Compound	Space group	Theory	Remark	Energy of mixing from SnPt2SSe5 and SnPt2STe5 in the Cm structure [meV/atom]
Pt2SnSTe3Se2	Cm, monoclinic	PET-MAD-S 1.6 (machine-learned potential)	doubtful: it includes the strain energy of another functional's geometry	25.46
SnPt2STe2Se3	Cm	r2SCAN+D3(BJ)	doubtful: the cell and its end members may not have kept one structure	1.556